1. platinum (Pt) (No. 225), freestanding 0.68 nm (111) film, 3 layers of atoms, upper face decorated with ordered hydrogen adatoms at an areal density of 7.5 nm⁻²: DFT (PBEsol) height of H above the film's highest atom 1.09 Å, shortest distance from adsorbed H to Pt 1.76 Å